Formula  Symmetry  Functional  Theoretical min. direct gap [eV]
Na$_{2}$CdF$_{2}$Cl$_{2}$  P4/mmm  r2SCAN+D3(BJ)  4.629